Computed values

compound & symmetry & functional & calculated band gap [eV] \\
\hline
cubic Sr6Ga2O & Fm-3m & HSE06 & 0.00 \\